First-principles data

At the r²SCAN level, monoclinic Sc₅SiSe₅ (Cm, monoclinic) shows an optical transmission window width above the lowest-energy plasmon of 0.12 eV, a width of the spectral range with hyperbolic behavior of 0.00 eV, a chroma √(a*² + b*²) of 5, a lightness in CIE L*a*b* colour space of 63.5, a CIE a* of -2 and a b* (yellowness/blueness) of 4. According to r²SCAN, AlB2-type yttrium diboride has an optical transmission window width above the lowest-energy plasmon of 0.00 eV, a width of the spectral range with hyperbolic behavior of 0.00 eV, a chroma √(a*² + b*²) of 6, a lightness in CIE L*a*b* colour space of 65, a CIE a* of 0.00 and a b* (yellowness/blueness) of 5.9. At the r2SCAN+rVV10 level, tetragonal BiY₂O₂ (I4/mmm, tetragonal) shows an optical transmission window width above the lowest-energy plasmon of 0.41 eV, a width of the spectral range with hyperbolic behavior of 1.97 eV, a chroma √(a*² + b*²) of 48, a lightness in CIE L*a*b* colour space of 70, a CIE a* of 25 and a b* (yellowness/blueness) of 41. At the r²SCAN level, tetragonal Ta₂Sr₃O₇ (I4/mmm, tetragonal) shows an optical transmission window width above the lowest-energy plasmon of 0.32 eV, a width of the spectral range with hyperbolic behavior of 0.60 eV, a chroma √(a*² + b*²) of 79, a lightness in CIE L*a*b* colour space of 61, a CIE a* of 44 and a b* (yellowness/blueness) of 66.